DFT results

Task: estimate the LAK result for Zr2YLaO7 in Imma, no. 74 (remark: doubtful: it includes the strain energy of another functional's geometry).
Answer: enthalpy of mixing ΔH_mix from the Fd-3m end members La2Zr2O7 and Y2Zr2O7 4.184 meV atom⁻¹

Task: estimate the LAK result for Zr4YLa3O14 in R-3m, no. 166 (remark: doubtful: it includes the strain energy of another functional's geometry).
Answer: enthalpy of mixing ΔH_mix from the Fd-3m end members La2Zr2O7 and Y2Zr2O7 2.549 meV atom⁻¹